DFT results

Task: estimate the PBEsol ΔSCF on r²SCAN+rVV10 geometries result for a surface Ge atom (bonded to 3 Ge, and to Si of the adsorbate; 0.1 Å above the adsorbate-free surface's top heavy atom) beside the adsorbed product of the step Ge-H* + SiH(NMe2)3 → Ge-SiH(NMe2)2* + HNMe2 on Ge(100)-(2×1), with one H on each dimer atom (coverage 0.78 per nm²) (remark: its lab check passed, but had no case like this; a 3p hole stands in for the 3d one; the product may have lower forms).
Answer: binding energy E<sub>b</sub> of the germanium 3d5/2 level with respect to the vacuum level of the surface without adsorbates (calibrated to one measured line) 33.57 eV and Ge 3d5/2 binding energy shift relative to the substrate peak -0.13 eV